Computed values

We ran PBE on monoclinic MnFeCoNi intermetallic (P2/m, #10) (-0.75% biaxial strain in the (001) plane) and found that its DOS within ~0.2 eV of EF is 1.528 states/eV per atom, its mean carrier speed at the Fermi energy is 2.198 10⁵ m/s, its spin polarization near EF is 8.67 %, its largest atomic spin magnetic moment is 2.048 μB, its energy difference ΔE with respect to the unstrained lattice is -0.094 meV atom⁻¹ and its average in-plane normal stress (+ tensile, − compressive) is -1.245 GPa. When cubic NbFe3 intermetallic (Fm-3m, #225) is calculated with r2SCAN, the DOS within ~0.2 eV of EF is 0.654 states/eV per atom, the mean carrier speed at the Fermi energy is 4.146 10⁵ m/s, the spin polarization near EF is 20.47 % and the largest atomic spin magnetic moment is 2.781 μB.